DFT results

nitrogen at the (110) twist boundary (Σ3) of bcc tungsten, interstitial, 1.17 solute atoms per nm²; LAK + Landauer transport (remark: the same calculation in r2SCAN missed its lab check on pure metals' clean boundaries; the functionals differ widely on the added resistance; may not be converged); change in specific resistance relative to the clean grain boundary: -0.43 fΩ m²; area-normalized resistance: 1.64 fΩ m²; electron reflection coefficient R (mean): 53.4 %; Landauer conductance per unit area: 0.3255 ×10¹⁵ S/m²
Ta at the Σ11 (332)[1-10] symmetric tilt grain boundary in fcc Cu, substituting for Cu, 3.34 solute atoms per nm²; r2SCAN + Landauer transport (remark: this method missed its lab check on pure metals' clean boundaries; may not be converged); change in specific resistance relative to the clean grain boundary: 0.295 fΩ m²; area-normalized resistance: 0.478 fΩ m²; electron reflection coefficient R (mean): 34.9 %; Landauer conductance per unit area: 0.7307 ×10¹⁵ S/m²